DFT results

| Formula | Symmetry | Theory | Remark | Mixing enthalpy with respect to F-43m Ba2SrCa and F-43m Ba2MgCa [meV/atom] |
|---|---|---|---|---|
| Ba6Sr2MgCa3 | Imm2, no. 44 | optB88-vdW | doubtful: it includes the strain energy of another functional's geometry | 11.16 |